Computed values

gas-phase reaction InCl2(NMe2) → InCl(NMe2) + Cl | PBE0-D3(BJ) | In-Cl distance to the leaving ligand in the reactant: 2.310 Å | total Wiberg-Mayer bond order to the leaving ligand: 0.90 | relaxed force constant of the bond that breaks: 215 N/m | Bader charge on the leaving ligand in the reactant: -0.58 e | electronic dissociation energy to unrelaxed fragments: 383 kJ/mol
CHC(C)OH(ads) → CHC(C)O(ads) + H(ads) on the Cu(111) surface | harmonic transition-state theory on r²SCAN+rVV10//rev-vdW-DF2 (remark: the same calculation in rev-vdW-DF2 missed its lab check on barriers) | log10 of the forward rate constant in s⁻¹ (200 °C): -3.3 | log10 of the forward rate constant in s⁻¹ (300 °C): -0.4 | log10 of the forward rate constant in s⁻¹ (400 °C): 1.7 | log10 of the backward rate constant in s⁻¹ (300 °C, per site at unit coverages): 4.3
low-density a-InGaZnO4 (ρ = 5.24 g/cm³), O atom (neighbours Zn at 1.90 Å (which has 3 O), Zn at 1.90 Å (3 O), Zn at 1.95 Å (4 O); 2.81 Å from the defect) at an O vacancy holding one H (charge +1; as H on metal; the missing O was bonded to 1 In and 2 Zn; nearest metals In at 1.9 Å, Zn at 2.2 Å, Zn at 2.3 Å, Zn at 3.3 Å and In at 4.1 Å) | r²SCAN ΔSCF (remark: not checked against measurements; a learned potential made the glass; includes a lasting rearrangement of the glass; without the cell's charged background, about 0.2 eV higher per unit of positive charge) | core-level O 1s binding-energy shift (relative to its element's mean in the defect-free film): -0.30 eV
Ru (P63/mmc), B_{i} center, p(B2H6) = p(H2) = 1 bar, assuming no compound formation | RPBE on rescaled r²SCAN geometries (remark: the same calculation in r2SCAN missed its lab check on heats of solution; beyond the dilute limit, so only a formal value) | log10 of the solubility in B atoms per host atom (400 °C): -1.0 | log10 of the solubility in B atoms per host atom (800 °C): 1.3
hydroxylated α-quartz SiO2(0001) (9.7 geminal silanols/nm²), etch step (*O)Si(OH)3 + H2O(g) → *OH + Si(OH)4(g) (H2O breaking the last Si-O back bond; once the site has reacted with 1 H2O), 1.44 nm² slab model | transition-state theory on r²SCAN+rVV10 (remark: this method missed its lab check on barriers; a higher saddle may lie on the way; the products lie above the transition state) | log10 of the rate of crossing the barrier in s⁻¹ (from the gas at 1 Torr, per free site, 25 °C): -11.7 | log10 of the rate of crossing the barrier in s⁻¹ (from the gas at 1 Torr, per free site, 250 °C): -6.2 | log10 of the rate of crossing the barrier in s⁻¹ (from the gas at 1 Torr, per free site, 600 °C): -3.1 | log10 of the rate constant of crossing the barrier in s⁻¹ (from the adsorbed state, 25 °C): -11.2 | log10 of the rate constant of crossing the barrier in s⁻¹ (from the adsorbed state, 250 °C): -1.2 | log10 of the rate constant of crossing the barrier in s⁻¹ (from the adsorbed state, 600 °C): 4.1
interstitial-type H defect near the boundary of non-crystalline SiO2 on non-crystalline InGaZnO4, on the a-InGaZnO4 side, 6.0 Å from interface 2, bonds: 1 O at charge +1, 1 In and 1 Zn at charge -1 | r²SCAN (remark: one site in one model; shallow levels aren't counted) | stable charge across the gap of amorphous InGaZnO4: 1 e
AlN, Al_{i} center, charge 0, spin 1/2, about Cs symmetry, nucleus: N with 5 Al at 1.94 to 2.12 Å, 3.82 Å from the atom with the most spin, mean of 2 alike | DD-PBE0 on HSE06 geometries | isotropic ¹⁴N hyperfine coupling a: 17.3 MHz | axial ¹⁴N hyperfine coupling b (A∥ = a + 2b): 0.94 MHz | quadrupole coupling eQVzz/h of ¹⁴N: -0.35 MHz | net spin on the atom (in its Voronoi cell): 0.028 electrons
monoclinic HfO2, V_{O} center, charge +1, spin 1/2, on the O site with 3 Hf at a mean 2.08 Å, about C1 symmetry, nucleus: Hf with 6 O at 2.03 to 2.17 Å, 4.1 Å from the atom with the most spin | PBEsol on HSE06 geometries | net spin on the atom (in its Voronoi cell): 0.180 electrons
bare Mo(110), reaction HfCl4 → HfCl3* + Cl* at a full inhibitor layer of butylphosphonic acid (bound by BuPO3H2 → PC4H10O3* + ½ H2; 5.9 per nm²), less one molecule per cell,, 1.54 nm² cell, gas at 10 Pa | transition-state theory on optB88-vdW//r²SCAN+rVV10 (remark: not checked against measurements; a lower path may exist; an unconfirmed saddle; the product can fall back, so it assumes a further step that takes 1 s; the reference layer relaxed to a lower form; the top may be a constrained point on the way into the layer; with estimated vibrations) | log10 of the net rate per site in s⁻¹, ignoring competing reactions (150 °C): -28.6 | log10 of the net rate per site in s⁻¹, ignoring competing reactions (250 °C): -25.7 | log10 of the net rate per site in s⁻¹, ignoring competing reactions (350 °C): -23.7
CoSi2 (Fm-3m), freestanding (100) thin film (t = 0.44 nm), 3 atomic planes, both outermost planes Si, [011] transport at 300 K | RPBE on rescaled r²SCAN geometries (remark: not checked against measurements) | ballistic conductance per width: 7.55 G₀/nm | ballistic conductance per cross-sectional area: 1.30 ×10¹⁵ S/m² | ratio to the bulk's ballistic conductance per area: 1.67 | ratio to the bulk's conductivity (at the same constant relaxation time): 1.73
the gas-phase oxidative addition Rh(CH2CHCH2)(CO)2 + SiH2Cl2 → RhH(CH2CHCH2)(SiHCl2)(CO)2 | PW6B95-D3(BJ)//ωB97X-D3(BJ) (remark: the same calculation in ωB97M-V missed its lab check on activation energies; part of the path wasn't followed, so the barrier may be higher; a lower saddle may exist) | activation enthalpy at 298 K (from separated reactants, singlet path): 8.3 kJ/mol
a 4-atom W cluster on bare GaN(10-10), lowest form found, unreacted with the surface | rev-vdW-DF2 (remark: the same calculation in r2SCAN+rVV10 missed its lab check; rests on an intact structure that is metastable against reacting with the surface; the flat form isn't level) | binding energy per atom against isolated adatoms (positive if bound): 1.09 eV | energy to detach one atom as an isolated adatom: 1.83 eV | energy per atom relative to the bulk metal: 2.68 eV | binding energy per atom against free atoms (positive if bound): 6.06 eV | energy to split into adsorbed clusters of 2 and 2 atoms: 1.88 eV